First-principles data

r2SCAN with HSE06 band edges run on stannite Cu2BeSnS4, magnesium incorporated on the copper sublattice (MgCu) (remark: further charges may be stable) finished: donor level (+1/0) above Ev = 1.13 eV, donor ionization energy (+1/0) = 0.03 eV
r2SCAN+rVV10 with HSE06 band edges run on tetragonal ordered Hg0.5Cd0.5Te (P-4m2), praseodymium incorporated on the mercury sublattice (PrHg) (remark: 4f levels left out) finished: donor level (+1/0) above Ev = 0.72 eV, donor ionization energy (+1/0) = 0.00 eV
DD-RSH-CAM run on hexagonal Sr3(BO3)P (P63/mmc), oxygen vacancy (VO) finished: double donor level (+2/+1) above Ev = 1.06 eV, double donor level (+2/+1) below Ec = 2.51 eV, donor level (+1/0) above Ev = 1.57 eV, donor ionization energy (+1/0) = 2.00 eV
DFT-HSE06 run on cubic AlSb (aluminium antimonide) (F-43m), native aluminum interstitial (Al_i) finished: donor level (+1/0) above Ev = 1.73 eV, donor ionization energy (+1/0) = 0.04 eV
r2SCAN+rVV10 with HSE06 band edges run on orthorhombic CaAg2SiSe4 (I222), silicon-on-selenium antisite defect (SiSe) (remark: further charges may be stable) finished: double acceptor level (-1/-2) above Ev = 0.20 eV, double acceptor level (-1/-2) below Ec = 0.60 eV
DFT-HSE06 run on Bi6ZnO7(PO4)2 (C2), O vacancy, site 4c at 0.03 0.23 0.16 (remark: further charges may be stable) finished: transition level (+2/0) above Ev = 2.83 eV, transition level (+2/0) below Ec = 1.23 eV
r2SCAN with HSE06 band edges run on trigonal ordered Mg0.5Hg0.5S (P3m1), sulfur vacancy (VS), site 1a at 0 0 0.63 finished: transition level (+2/0) above Ev = 0.84 eV, transition level (+2/0) below Ec = 0.88 eV
r2SCAN+rVV10 with HSE06 band edges run on CdIn4As4Se (R3m), C on As's site, site 3a at 0 0 0.25 finished: acceptor ionization energy (0/-1) = 0.04 eV, acceptor level (0/-1) below Ec = 0.39 eV
r2SCAN+rVV10 with HSE06 band edges run on cubic K4GeSe4 (P-43n), bromine incorporated on the selenium sublattice (BrSe), site 24i at 0.1 0.35 0.61 finished: donor level (+1/0) above Ev = 1.62 eV, donor ionization energy (+1/0) = 1.61 eV, acceptor ionization energy (0/-1) = 2.23 eV, acceptor level (0/-1) below Ec = 1.00 eV
DFT-HSE06 run on bismoclite (bismuthyl chloride), bismuth vacancy (VBi) finished: transition level (+1/-3) above Ev = 1.23 eV, transition level (+1/-3) below Ec = 2.35 eV
r2SCAN with HSE06 band edges run on antifluorite dimagnesium stannide (Fm-3m), lithium at an interstitial site (Li_i) finished: donor level (+1/0) above Ev = 0.19 eV, donor ionization energy (+1/0) = 0.01 eV
DFT-HSE06 run on cubic SrMgNiH4 (P213), strontium vacancy (VSr) (remark: further charges may be stable) finished: acceptor ionization energy (0/-1) = 0.82 eV, acceptor level (0/-1) below Ec = 1.98 eV, double acceptor level (-1/-2) above Ev = 1.30 eV, double acceptor level (-1/-2) below Ec = 1.50 eV
r2SCAN with HSE06 band edges run on stannite Cu2ZnGeSe4 (I-42m), Sb on Ge's site finished: donor level (+1/0) above Ev = 0.50 eV, donor ionization energy (+1/0) = 0.30 eV
DFT-HSE06 run on 2H-WS2 (P63/mmc), S vacancy finished: acceptor ionization energy (0/-1) = 1.18 eV, acceptor level (0/-1) below Ec = 0.41 eV
DD-RSH-CAM run on Sr3Ga2P4 (C2/c), P vacancy, site 8f at 0.16 0.08 0.58 (remark: further charges may be stable) finished: acceptor ionization energy (0/-1) = 1.16 eV, acceptor level (0/-1) below Ec = 0.79 eV
r2SCAN with HSE06 band edges run on trigonal ScTiSbO6 (P-31c), oxygen vacancy (VO) (remark: further charges may be stable) finished: transition level (+2/0) above Ev = 2.40 eV, transition level (+2/0) below Ec = 2.03 eV
DFT-HSE06 run on triclinic Bi7Ta3O18 (P1), native bismuth interstitial (Bi_i) finished: transition level (+3/+1) above Ev = 2.49 eV, transition level (+3/+1) below Ec = 1.17 eV
DFT-HSE06 run on monoclinic Li2HPO3·H2O (P21/c), chlorine incorporated on the oxygen sublattice (ClO), site 4e at 0.26 0.14 0.25 finished: transition level (+1/-1) above Ev = 3.97 eV, transition level (+1/-1) below Ec = 3.94 eV
r2SCAN with HSE06 band edges run on stannite copper magnesium tin sulfide, vanadium incorporated on the tin sublattice finished: donor level (+1/0) above Ev = 0.49 eV, donor ionization energy (+1/0) = 0.98 eV, acceptor ionization energy (0/-1) = 1.14 eV, acceptor level (0/-1) below Ec = 0.34 eV
r2SCAN with HSE06 band edges run on rhombohedral Sr3WO6 (tristrontium tungstate) (R-3), native oxygen interstitial (O_i) finished: double donor level (+2/+1) above Ev = 0.57 eV, double donor level (+2/+1) below Ec = 4.16 eV, donor level (+1/0) above Ev = 1.35 eV, donor ionization energy (+1/0) = 3.38 eV, transition level (0/-2) above Ev = 2.67 eV, transition level (0/-2) below Ec = 2.07 eV
r2SCAN with HSE06 band edges run on In2(CN2)3 (R-3c), Mg on In's site (remark: further charges may be stable) finished: acceptor ionization energy (0/-1) = 0.86 eV, acceptor level (0/-1) below Ec = 2.51 eV
DFT-HSE06 run on Ag2GaAlTe4 (I-4), Ga vacancy finished: triple acceptor level (-2/-3) above Ev = 1.03 eV, triple acceptor level (-2/-3) below Ec = 0.61 eV
DFT-HSE06 run on monoclinic Li3NbO4 (trilithium niobate) (P2/c), niobium-on-lithium antisite defect (NbLi), site 2e at 0 0.09 0.25 finished: donor level (+1/0) above Ev = 3.97 eV, donor ionization energy (+1/0) = 1.51 eV, acceptor ionization energy (0/-1) = 4.35 eV, acceptor level (0/-1) below Ec = 1.13 eV, double acceptor level (-1/-2) above Ev = 4.75 eV, double acceptor level (-1/-2) below Ec = 0.73 eV
DD-RSH-CAM run on monoclinic SrAl2O4 (strontium monoaluminate) (P21), hydrogen at an interstitial site (H_i) finished: transition level (+1/-1) above Ev = 5.89 eV, transition level (+1/-1) below Ec = 2.40 eV
DD-RSH-CAM run on tetragonal ordered In0.5Al0.5P (P-4m2), phosphorus-on-indium antisite defect (PIn) finished: double acceptor level (-1/-2) above Ev = 2.26 eV, double acceptor level (-1/-2) below Ec = 0.12 eV
DFT-HSE06 run on cubic Na2PtH6 (Fm-3m), native sodium interstitial (Na_i) finished: donor level (+1/0) above Ev = 4.48 eV, donor ionization energy (+1/0) = 0.13 eV
DD-RSH-CAM run on normal spinel magnesium thioindate, indium-on-sulfur antisite defect (InS) finished: triple acceptor level (-2/-3) above Ev = 3.23 eV, triple acceptor level (-2/-3) below Ec = 0.09 eV
DFT-HSE06 run on InAl3P4 (P-43m), P on In's site finished: double donor level (+2/+1) above Ev = 1.33 eV, double donor level (+2/+1) below Ec = 1.08 eV, donor level (+1/0) above Ev = 1.65 eV, donor ionization energy (+1/0) = 0.76 eV, acceptor ionization energy (0/-1) = 2.13 eV, acceptor level (0/-1) below Ec = 0.28 eV
r2SCAN+rVV10 with HSE06 band edges run on Cd3BeTe4 (I-42m), I on Te's site finished: transition level (+1/-1) above Ev = 1.94 eV, transition level (+1/-1) below Ec = 0.12 eV
r2SCAN with HSE06 band edges run on B-tantalum(V) oxide (C2/c), platinum at an interstitial site (Pt_i) (remark: further charges may be stable) finished: transition level (+5/+4) above Ev = 0.40 eV, transition level (+5/+4) below Ec = 4.29 eV, transition level (+4/+2) above Ev = 2.46 eV, transition level (+4/+2) below Ec = 2.24 eV, transition level (+2/0) above Ev = 2.76 eV, transition level (+2/0) below Ec = 1.94 eV
r2SCAN with HSE06 band edges run on diamond (carbon), vacancy (VC) finished: double donor level (+2/+1) above Ev = 0.41 eV, double donor level (+2/+1) below Ec = 4.89 eV, donor level (+1/0) above Ev = 1.17 eV, acceptor ionization energy (0/-1) = 2.09 eV, acceptor level (0/-1) below Ec = 3.22 eV, double acceptor level (-1/-2) above Ev = 4.84 eV
r2SCAN with HSE06 band edges run on triclinic ordered Hf0.75Zr0.25O2 (P-1), dysprosium incorporated on the zirconium sublattice (DyZr) (remark: 4f levels left out) finished: acceptor ionization energy (0/-1) = 0.76 eV, acceptor level (0/-1) below Ec = 4.75 eV